Q: What does HSE06-D3(BJ)//r²SCAN+rVV10 with a CCSD(T) cluster correction give for the etch step (*O)3Si(CH3) + H2O(g) → (*O)2Si(CH3)(OH) + *OH (H2O breaking the Si-O back bond) on a-SiO2 with Si-CH3 species at an areal density of 4.1 nm⁻² (at the Si atom initially coordinated to three O at 1.62, 1.64 and 1.67 Å and one C at 1.85 Å, breaking the 1.62 Å bond, 1.45 nm² supercell) (remark: not checked against measurements; one patch of a glass that a learned potential made; one site of one small amorphous model)?
A: The E_ads = E(surface + reactant) − E(surface) − E(reactant) is -0.33 eV.

Task: estimate the HSE06 on r²SCAN geometries result for a Zn atom (bonded to 4 O; 2.49 Å from the defect) at interstitial H (charge -1; as a hydroxyl; nearest metals Zn at 2.4 Å, Zn at 2.5 Å, In at 2.5 Å, In at 2.6 Å and In at 2.7 Å) in amorphous In-Zn-O with In:Zn = 1:1 (remark: such values missed their lab check; a learned potential made the glass; it may ionize in a larger cell; metals trap two of the electrons, and in HSE06 such forms are almost never as stable as charge +1; includes a lasting rearrangement of the glass).
Answer: ⁶⁷Zn quadrupolar coupling constant C_Q 50.6 MHz

Q: What does PBE0-D3(BJ)/SMD//B3LYP-D4 with no outer waters give for the aqueous conversion of [Fe(C6H6O7)(H2O)4]⁺ (octahedral, sextet, ligand bound by 1 alcohol O and 1 carboxyl O, protonated at carboxyl O ×2) to [Fe(C6H6O7)(H2O)3]⁺ (octahedral, sextet, ligand bound by 1 alcohol O and 2 carboxyl O, protonated at carboxyl O ×2) (balanced by liquid water; ligand, in any protonation state: citrate) (remark: not checked against measurements)?
A: The standard free energy change ΔG° at 25 °C is -1.1 kJ mol⁻¹.

Q: What does r²SCAN+rVV10 give for m-phase Hf0.5Zr0.5O2 (P21/c) with a germanium content of 6.25% of all cations (coherent with the (001) plane of the polar phase at 0% biaxial strain, in its own most stable orientation, one SQS supercell (Hf15Zr15Ge2O64)) (remark: not checked against measurements)?
A: The smallest pseudocubic lattice constant is 5.018 Å, the intermediate axis length of the pseudocubic unit cell is 5.251 Å and the longest pseudocubic lattice constant is 5.278 Å.

Task: estimate the B2GP-PLYP-D3(BJ)//ωB97X-D3(BJ) result for gaseous CF2=CH (name: 2,2-difluorovinyl radical).
Answer: AEA 1.87 eV

Q: What does r²SCAN give for a Ga atom (bonded to 4 O; 3.51 Å from the defect) at an O vacancy (charge 0; the missing O was bonded to 2 In and 1 Zn; nearest metals Zn at 1.6 Å, In at 1.9 Å, In at 2.5 Å, Ga at 3.0 Å and Ga at 3.5 Å) in low-density a-InGaZnO4 (ρ = 4.75 g/cm³) (remark: such values missed their lab check; a learned potential made the glass)?
A: The quadrupole interaction constant C_Q of the ⁷¹Ga nucleus is -22.1 MHz and the electric field gradient asymmetry parameter is 0.15.

Task: estimate the HSE06 (partly with r²SCAN force constants) + T-matrix and Boltzmann transport result for a Cl substitutional on O (Cl(O)) in Mg1 O1 (net charge +1 per defect, number density 1 x 10^20/cm^3, scattering by free charge carriers excluded) (remark: the same calculation in r2SCAN missed its lab check on dopants that give free carriers).
Answer: lattice thermal conductivity at 300 K with defect scattering from the mass difference only 51.5 W m⁻¹ K⁻¹

Q: What does LAK give for L21 LuCu2In (r2SCAN-optimized geometry)?
A: The ρ₀λ product (constant mean free path approximation) is 14.2 ×10⁻¹⁶ Ω m².

Q: What does r²SCAN give for (111) cleavage with Li occupying interstitial sites on the fracture plane in Si (space group Fd-3m) (Γ_Li = 1.95 nm⁻² (1 per 4 primitive 2D cells), cell charge q = 0, cleaved between atomic planes spaced by 2.36 Å)?
A: The traction at a rigid opening displacement of 2.2 Å is 3.43 GPa.

Q: What does CCSD(T)//ωB97X-D3(BJ) give for the gas-phase reaction SiCl(CH3)3 + Si(NH2)4 → Si(CH3)3(NH2) + SiCl(NH2)3 (second reactant: a molecular model of an amino group; surface modeled: silicon nitride) (remark: not checked against measurements)?
A: The ΔH_rxn at 298 K is 15.8 kJ mol⁻¹.

Q: What does LC-ωPBE-D3(BJ)/SMD//B3LYP-D4 give for the aqueous reaction HBr + Ti(OH)3(NHTi(OH)3) → Ti(OH)3(NH2) + TiBr(OH)3 (undissociated molecules at 1 mol/L in pure water, no explicit solvent) (remark: checked against only a few measurements)?
A: The G(products) − G(reactants) at 25 °C is -108.4 kJ mol⁻¹.

Q: What does optB88-vdW//r²SCAN+rVV10 give for the reaction [C5H4N]* + Ru(PhEt)(Et-chd) → [C5H4N]Ru(PhEt)* + Et-chd (Ru(PhEt)(Et-chd) = (1-ethyl-1,4-cyclohexadiene)(ethylbenzene)ruthenium) at a full inhibitor layer of pyridine (bound by pyridine → C5H4N* + ½ H2; 4.5 per nm²), less one molecule per cell, on clean (100) surface of TiN (A = 1.78 nm² per cell) (remark: not checked against measurements; from a constrained structure, not a true saddle; its electronic state is in doubt)?
A: The surface reaction barrier starting from the adsorbed state is 5.18 eV.

Task: estimate the rev-vdW-DF2 result for an ordered monolayer of the sulfonic acid C6H6O3S (R-SO3H → RSO3* + H*, R = phenyl, H* on a surface anion) on α-Al2O3 (surface orientation (0001), no adsorbates) (molecular coverage 2.56 nm⁻², 1 per periodic cell) (remark: this kind of calculation missed its lab check).
Answer: monolayer height, measured from the uncoated surface's highest atom to the molecules' highest atom with H omitted 4.5 Å

Q: What does r²SCAN on r²SCAN+rVV10 geometries give for a surface O atom (bonded to Hf, and to Hf of the adsorbate; accepting an H bond from O; level with the adsorbate-free surface's top heavy atom) beside the adsorbed product of the step O-Hf(NEt2)3* + H2O → O-Hf(NEt2)2(OH)* + HNEt2 (earlier: Hf(NEt2)4 binds at O-H and loses NEt2 as HNEt2) on surface-hydroxylated m-HfO2(-111) (2.3 OH_t and 2.3 OH_br per nm²) (adsorbate coverage of 0.76 per nm²) (remark: the product may have lower forms)?
A: The net Bader charge of the oxygen atom in the ground state is -1.24 e and the Bader atomic charge q(O) in the core-hole final state, hole charge counted is -0.75 e.

Task: estimate the HSE06 result for Li5Ni3N3 (space group P-62m) (r2SCAN structure).
Answer: vF (Fermi-surface average) 7.84 ×10⁵ m/s

Q: What does r²SCAN + one-dimensional multiphonon theory with HSE06 coupling give for a C substitutional on N (C(N)) in beta-Si3N4 (space group P63/m) (N site with 3 Si ligands, mean bond length 1.74 Å, net spin moment 1 μB when the charge is 0 and 0 μB when it is -1, metastable geometry at charge 0) (remark: from an extrapolated curve; other routes probably dominate; such values missed their lab check badly, and real capture can be far faster)?
A: The direct non-radiative multiphonon capture cross-section for holes at 300 K, defect initially in charge state -1 is 1.1e-14 cm².

Q: What does rev-vdW-DF2//r²SCAN+rVV10 give for tricarbonyl(2,3-dimethylbutadiene)ruthenium adsorbed on a full inhibitor layer of aniline (bound by aniline → C6H6N* + ½ H2; 1.9 per nm²), less one molecule per cell, on bare (0001) face of ruthenium (A = 1.57 nm² per cell) (remark: not checked against measurements)?
A: The energy change on adsorption of the intact molecule (negative if bound) is -3.71 eV.

Task: estimate the r²SCAN on r²SCAN+rVV10 geometries result for an N atom (in H6NSi3; bonded to 3 Si) of reacted trisilylamine (split into H6NSi3 (on Mo and O) and 3 × H (on Mo)) on half-monolayer (2×1) phase of O in triply coordinated sites on Mo(110) (adsorbate coverage of 0.89 per nm²) (remark: other products may be lower).
Answer: net Bader charge of the nitrogen atom in the ground state -2.29 e, Bader atomic charge q(N) in the core-hole final state, hole charge counted -1.74 e and adsorbate Bader electron gain in the core-hole state (overstates charge transfer) 0.55

Q: What does HSE06 give for polar orthorhombic HfO2 with Ce substituting for 37.5% of the cations (σ = 0, Hf20Ce12O64 SQS (one configuration), monodomain, direction 1 = longest axis, direction 3 = +P defined from the fluorite structure) (remark: not checked against measurements; the polar phase is strongly distorted)?
A: The elastic modulus C11 is 271 GPa, the elastic modulus C22 is 392 GPa, the elastic modulus C33 is 394 GPa, the elastic modulus C23 is 141 GPa, the elastic modulus C13 is 91 GPa and the elastic modulus C12 is 111 GPa.

Q: What does HSE06 on r²SCAN+rVV10 geometries give for polar o-HfO2 with 3.12% of the cations replaced by Ca and 1.56% of the O sites left vacant as compensation ((111) film, εxx = εyy = +2%, single SQS cell (Hf31CaO63), lowest unconstrained switching pathway found, 32 f.u. switched) (remark: not checked against measurements; the path passes a structure below both polar states)?
A: The polarization reversal barrier is 36.5 meV per formula unit.

Task: estimate the PBEsol on rescaled r²SCAN geometries result for O bound to the Al vacancy in Al1 Co1 (space group Pm-3m) (O coordinated by 1 Co and 4 Al, one Co atom displaced from its own site onto the Al sublattice) (remark: not checked against measurements; run without spin, though r2SCAN would give the crystal moments; run without spin, though it lies lower with spin).
Answer: vacancy trapping energy of interstitial oxygen neglecting zero-point energy (positive when trapping is favorable) 2.02 eV and O–vacancy binding energy (relative to interstitial O, positive for attraction, with r2SCAN ZPE correction) 2.01 eV

Task: estimate the a collision-limit estimate on PBE0-D3(BJ) result for the gas-phase reaction In(nacnac)3 → In(nacnac)2 + nacnac (nacnac: N,N'-dimethyl-2,4-pentanediiminato) (remark: not checked against measurements).
Answer: upper-bound log10 k(p→∞) at 200 °C, with k in s⁻¹ -13.2, upper-bound log10 k(p→∞) at 300 °C, with k in s⁻¹ -6.9 and upper-bound log10 k(p→∞) at 400 °C, with k in s⁻¹ -2.5

Task: estimate the LAK + Landauer transport result for the CsCl-type RuAl Σ9 (221)[1-10] symmetric tilt grain boundary with interstitial C (3.75 solute atoms/nm²) (remark: the same calculation in r2SCAN missed its lab check on pure metals' clean boundaries; the solute changed the boundary's structure; may not be converged).
Answer: change in specific resistance relative to the clean grain boundary 0.665 fΩ m², RA product 1.57 fΩ m², mean electron reflection probability 68.3 % and G/A (Landauer) 0.4363 ×10¹⁵ S/m²

Q: What does DD-PBE0 on HSE06 geometries give for a H interstitial next to a vacant Ga site (H(i)–Va(Ga)) in Ga1 N1 (charge 0, spin 1, about Cs symmetry, nucleus: Ga with 4 N at 1.93 to 1.95 Å, 1.93 Å from the atom with the most spin, mean of 2 alike, the lower in isotropic coupling's size of 2 such)?
A: The CQ(⁶⁹Ga) is 10.9 MHz and the atomic spin population (Voronoi partitioning) is -0.005 electrons.